BiVO4(010) [C2/c] grown on ZnS(110) [F-43m] / r2SCAN+rVV10 with HSE06 band edges / valence band offset ΔEv (positive if lower in the substrate): -1.36 eV / conduction band offset ΔEc (positive if lower in the substrate): -1.63 eV
Si3N4(11-20) [P6_3/m] grown on TiO2(100) [P4_2/mnm], lattice match 3 / r2SCAN+rVV10 with HSE06 band edges / valence band offset ΔEv (positive if lower in the substrate): 0.328 eV / conduction band offset ΔEc (positive if lower in the substrate): 2.74 eV
Y2Ti2O7(110) [Fd-3m] grown on GaAs(110) [F-43m] / r2SCAN+rVV10 with HSE06 band edges / valence band offset ΔEv (positive if lower in the substrate): -3.41 eV / conduction band offset ΔEc (positive if lower in the substrate): -0.209 eV
NaCl(100) [Fm-3m] grown on Cu3VS4(100) [P-43m] / r2SCAN+rVV10 with HSE06 band edges / valence band offset ΔEv (positive if lower in the substrate): -2.60 eV / conduction band offset ΔEc (positive if lower in the substrate): 2.08 eV